Computed values

AgCu2Sn in No. 38 / GGA-PBEsol / bulk modulus 116 GPa
Rb2CaCl2I2 in No. 139, -1% (001) biaxial strain / GGA-PBEsol (remark: without LO-TO splitting) / highest Γ-point phonon frequency 298 1/cm
KMgTlF4 in No. 107 / GGA-PBEsol / bulk modulus 48 GPa
Ca2AlBiO6 in No. 146 / MS-PBEl / volume 13 Å³/atom